## FeRh2S4 (Fd-3m)
optB88-vdW results
density of states N(E) averaged over approximately E_F ± 0.4 eV: 0.654 states/eV per atom

## Zr3MoAl2N2 (P3m1), Hf substituting for Zr (site 1 of 3), 1 in 12
SOGGA11 results
density of states N(E) averaged over approximately E_F ± 0.4 eV: 0.457 states/eV per atom

## HfNbCS (P-6m2), Ta substituting for Nb, 1 in 8
r²SCAN+SOC results
density of states N(E) averaged over approximately E_F ± 0.4 eV: 0.330 states/eV per atom

## Ca₂MgTl₄Al₂ (C2/m)
r2SCAN results
density of states N(E) averaged over approximately E_F ± 0.4 eV: 0.385 states/eV per atom

## Mg₂Ir₅ZnB₂ (P4/mbm)
SOGGA results
remark: doubtful
density of states N(E) averaged over approximately E_F ± 0.4 eV: 0.405 states/eV per atom

## TiIrGe (P-62c), Sb substituting for Ge, 1 in 12
HSE06 results
density of states N(E) averaged over approximately E_F ± 0.4 eV: 0.204 states/eV per atom

## Ga₃AlN₂As₂ (P3m1), Te-for-As substitution (Te_As) (next to 4 Ga), x_Te = 12.5%
PBEsol results
density of states N(E) averaged over approximately E_F ± 0.4 eV: 0.152 states/eV per atom

## 1T'-TaTe₂, La-for-Ta substitution (La_Ta) (site 2 of 2), x_La = 11.1%
rVV10 results
remark: doubtful: the cells may differ in a second way, such as a distortion that only some of them made, so their differences needn't come from the stated change
density of states N(E) averaged over approximately E_F ± 0.4 eV: 0.501 states/eV per atom